With MACE-MPA-0 (machine-learned potential), we obtain for Ba2CuInO3S (space group P4/nmm) (remark: without LO-TO splitting) an ω_max(Γ) of 530 cm^-1.